Computed values

HSE06 run on silicon dangling bond with two Si neighbors and one O neighbor, near the interface of a HfO2/SiO2 bilayer on Si(001), 0.6 Å into the Si from interface 1, the upper (001) face of Si against SiO2, total charge 0, reaction: Si• + HF → Si-F + H (remark: one path at one site in one model; the released atom ends up bonded, not free; not checked against measurements) finished: TS energy referenced to the separated reactants, neutral dangling bond and gas-phase HF = 0.98 eV, EFS relative to neutral DB + HF(g) = -0.69 eV, reaction energy referenced to isolated reactants, with the products fully separated = -0.02 eV
transition-state theory on ωB97M-V//r²SCAN+rVV10 run on dehydrated a-SiO2 (1.4 free OH nm⁻², strained and exposed Si), reaction aniline → NHPh* + H* (by N-H scission, opening one of the surface's Si-O bonds), 1.45 nm² cell, gas at 10 Pa (remark: r2SCAN+rVV10 missed its lab check on sticking probabilities; one patch of a glass that a learned potential made; the product can fall back, so it assumes a further step that takes 1 s; the slab has a lower form) finished: log10 of the net rate per site in s⁻¹ at 150 °C, for this reaction in the absence of competing ones = 2.9, log10 of the net rate per site in s⁻¹ at 250 °C, for this reaction in the absence of competing ones = 2.5, log10 of the net rate per site in s⁻¹ at 350 °C, for this reaction in the absence of competing ones = 1.8, log10 of the net rate per site in s⁻¹ at 450 °C, for this reaction in the absence of competing ones = -0.2
r²SCAN-D4/SMD//B3LYP-D4 with no outer waters run on aqueous conversion of [Zn(NO3)2(H2O)4] (octahedral, singlet, ligand bound by 2 O) to [Zn(NO3)2(H2O)2] (octahedral, singlet, ligand bound by 4 O), balanced by liquid water; ligand, in any protonation state: nitrate (remark: not checked against measurements) finished: change in standard Gibbs free energy at 25 °C = 3.6 kJ mol⁻¹
r²SCAN ΔSCF on r²SCAN+rVV10 geometries run on 2×1-reconstructed Si(100) slab with both atoms of every dimer singly F-terminated, C atom (in C5H13AlO; bonded to 3 H and Al; one of 2 alike) of reacted AlMe2(OiPr) (turned into C5H13AlFO (with F from the slab, on Si)), coverage 0.85 per nm² (remark: its lab check passed, but had no case like this; other products may be lower) finished: C 1s BE (vs. E_vac of the adsorbate-free surface, one-point calibration to experiment) = 288.87 eV
transition-state theory on PBE0-D3(BJ) run on gas-phase reaction AlCl2(StBu) → AlCl2(SH) + Me2C=CH2 (remark: not checked against measurements) finished: log10 of the high-pressure-limit rate constant in s⁻¹ at 200 °C = -6.7, log10 of the high-pressure-limit rate constant in s⁻¹ at 300 °C = -3.0, log10 of the high-pressure-limit rate constant in s⁻¹ at 400 °C = -0.4
RPBE//rev-vdW-DF2 run on reaction Ta(N(CH3)2)2* → Ta(N(CH3)2)* + N(CH3)2* on N-terminated ε-TaN(10-11) (remark: this method puts whole depositions too far uphill) finished: ΔE_rxn (species adsorbed separately) = -0.13 eV
r²SCAN+rVV10 run on t-ZrO2 (101) slab in vacuum (P42/nmc, 5 cation layers), indexed on a 3.6 × 3.6 × 5.2 Å cell, at +1.5% biaxial strain, bare (remark: not checked against measurements) finished: ΔE_bulk of the parent crystal at the same strain vs. the strain-free m-phase (P21/c) = 71.5 meV per cation
DLPNO-CCSD(T)/CBS//B3LYP-D4 plus ωB97M-V/SMD solvation run on reaction SiH2(OH)-SiH3 + F⁻ (Si-Si cleavage, aqueous, Si cluster model), 3 further explicit waters, etchant at 1 mol/L, associative path (remark: this method missed its lab check; in ωB97M-V/SMD it lies below a neighboring minimum, so is no barrier from that side) finished: free energy of the H-transfer transition state TS3 relative to the isolated reactants at 25 °C = 47.4 kJ mol⁻¹
r2SCAN run on amorphous In-Ga-Zn oxide (In:Ga:Zn = 3:1:1), O atom (bonded to 4 In at 2.18 to 2.32 Å), defect-free, quenched sample 2 (remark: such values missed their lab check; a learned potential made the glass) finished: ¹⁷O NMR quadrupolar coupling parameter C_Q = -1.80 MHz, quadrupolar asymmetry parameter ηQ = 0.13
ωB97X-D3(BJ) run on gaseous PO2F⁻, doublet, anion of: fluorodioxophosphorus finished: distance from central P to ligand O = 1.496 Å, P–F distance = 1.643 Å, bond angle ∠(F–P–O) = 106 deg, θ(O–P–O) = 124 deg
HISS run on monoclinic HfO2, point defect S_{O}, on the O site with 3 Hf neighbours at a mean 2.08 Å, net spin 0 μB at charge +6 and 1 μB at charge +5, in a metastable form at charge +5 (remark: it has rearranged away from the named sites; the same atoms are lower as another defect; one charge is never the lowest (negative U); an unsure charge correction; the host also self-traps holes; such values missed their lab check) finished: Eem for hole capture at q = +5 (vertical, if radiative) = 0.47 eV, vertical optical transition energy for hole ionization at q = +6 = 5.19 eV
r²SCAN+rVV10 run on Hf0.5Zr0.5O2 with the monoclinic P21/c structure and 9.38% cationic substitution by Ce, stress-free, one quasi-random Zr15Hf14Ce3O64 cell (remark: not checked against measurements) finished: ΔE vs. Pca2_1 = -16.3 meV per formula unit
PBEsol ΔSCF on r²SCAN geometries run on amorphous HfO2 and amorphous SiO2 between TiN(001) electrodes with 1.7 more O per nm², O atom (bonded to 4 Hf at 2.09 to 2.58 Å; 2.4 Å from the defect's centre; 4.0 Å into the amorphous HfO2 from the electrode's outer plane) at an O vacancy (4.5 Å into the amorphous HfO2 from the electrode's outer plane) in a stack (remark: atoms' shifts narrowly missed their lab check; one small model of the interface; a lower structure may be missing; the shift's zero is unsure by a few tenths of an eV) finished: ΔBE(O 1s) vs. the defect-free a-HfO2 average at 3–5.5 Å from the metal = -0.04 eV, O 1s binding-energy shift excluding final-state screening, referenced to the average 3 to 5.5 Å from the metal in amorphous HfO2 without the defect = 0.04 eV, final-state binding-energy shift ΔE_final of O 1s w.r.t. the site average in pristine a-HfO2 at a distance of 3 to 5.5 Å from the metal = -0.08 eV
r²SCAN+rVV10 on rev-vdW-DF2 geometries run on Ir(111) (clean surface), ordered monolayer of the thiol C4H10S (R-SH → RS* + ½ H2, R = butyl), 3.93 molecules per nm², 1 per cell (remark: not checked against measurements) finished: work function of the bare surface = 5.62 eV
PBEsol on rescaled r²SCAN geometries run on orthorhombic TiSi2 in Fddd, point defect O_{i}, under 1 bar each of H2O and H2, if no compound forms (remark: not checked against measurements) finished: log10 of the equilibrium concentration of dissolved O in atoms per host atom at 100 °C = -21.4, log10 of the equilibrium concentration of dissolved O in atoms per host atom at 400 °C = -12.8, log10 of the equilibrium concentration of dissolved O in atoms per host atom at 800 °C = -8.6
harmonic transition-state theory on rev-vdW-DF2 run on the reaction HCN* → CH* + N* on Si-terminated tetragonal MoSi2(112) (remark: this method missed its lab check on barriers; the surface itself rearranges) finished: log10(kf/s⁻¹) at 200 °C = 2.5, log10(kf/s⁻¹) at 300 °C = 4.4, log10(kf/s⁻¹) at 400 °C = 5.7, log10 of the reverse reaction rate per site in s⁻¹ at unit coverages and 300 °C = -3.5, log10 of the reactive sticking coefficient at 300 °C = 0.0
transition-state theory on optB88-vdW//r²SCAN+rVV10 run on bare Ru(0001), butanal adsorbed, 1.01 nm² cell (remark: not checked against measurements) finished: molecular desorption activation energy from the local Arrhenius slope at 250 °C = 1.28 eV, decadic logarithm of the molecular desorption rate constant in s⁻¹ at 150 °C = 3.1, decadic logarithm of the molecular desorption rate constant in s⁻¹ at 250 °C = 6.0, decadic logarithm of the molecular desorption rate constant in s⁻¹ at 350 °C = 8.0, decadic logarithm of the molecular desorption rate constant in s⁻¹ at 450 °C = 9.3
ωB97M-V/SMD//B3LYP-D4 run on aqueous cleavage of the Si-Si bond of SiH-Si at a corner of a ten-atom cage cut from silicon and capped with H, as on a (111) face (a cluster model of silicon) by water, 3 further explicit waters, in pure water, associative path (remark: this method missed its lab check; in ωB97M-V/SMD it lies below a neighboring minimum, so is no barrier from that side) finished: relative Gibbs free energy of TS1 (Si-O bond forming and 2 H transfers, 25 °C, separated reactants set to zero) = 116.2 kJ mol⁻¹, TS3 Gibbs energy vs. free reactants (2 H transfers, 25 °C) = 128.2 kJ mol⁻¹
r²SCAN-D4//ωB97X-D3(BJ) run on gaseous HfEt(NMe2)2, name: bis(dimethylamido)(ethyl)hafnium (remark: not checked against measurements; more diffuse functions might bind the anion more) finished: adiabatic electron affinity (EA_a) = 0.14 eV, anion VDE = 0.16 eV
PBEsol on r²SCAN geometries run on orthorhombic NiSi in Pnma, solute Ru atoms, rich limits set by the pure elements or spontaneous vacancies, ignoring other compounds (remark: the same calculation in r2SCAN missed its lab check) finished: activation energy for Ni-vacancy-mediated diffusion at equilibrium under Ni-rich conditions, referenced to the most stable site = 4.73 eV, equilibrium activation energy Q for diffusion via Ni vacancies in the Si-rich limit, measured from its lowest-energy site = 3.55 eV
r2SCAN run on amorphous In-Zn-O with In:Zn = 2:1, 16 non-hydroxyl O atoms (those within 4 Å of the defect) at an O vacancy holding two H (charge +2; as one H on metal and a hydroxyl; the missing O was bonded to 2 In and 2 Zn; nearest metals In at 2.0 Å, Zn at 2.1 Å, In at 2.7 Å, Zn at 3.3 Å and Zn at 3.4 Å) (remark: not checked against measurements; a learned potential made the glass; without the cell's charged background, about 0.2 eV higher per unit of positive charge) finished: mean O 1s ΔBE (initial state, same atoms, defective minus defect-free) = 0.04 eV
ωB97M-V//PBE0-D3(BJ) run on gas-phase reaction SeH(OEt) → Se + EtOH (remark: not checked against measurements) finished: ΔH(298 K) of reaction = 90.3 kJ mol⁻¹, ΔG (298 K, 1 bar) = 55 kJ mol⁻¹, ΔG (500 K, 1 bar) = 31 kJ mol⁻¹, ΔG (700 K, 1 bar) = 7 kJ mol⁻¹
vdW-DF2 run on TMA/Pt(111) (clean surface), coverage 0.94 per nm², intact (remark: the same calculation in r2SCAN+rVV10 missed its lab check; at best metastable, as a reacted form is lower in r2SCAN+rVV10) finished: adsorption energy relative to half a TMA dimer in the gas phase = -0.38 eV
PBEsol run on Heusler Pd2ScAl in Fm-3m (remark: not checked against measurements; the phonons aren't converged; the lattice has imaginary phonons at 295 K in one or more functionals) finished: product of bulk resistivity and electron mean free path, ρ₀λ, for constant mean free path = 9.61 ×10⁻¹⁶ Ω m²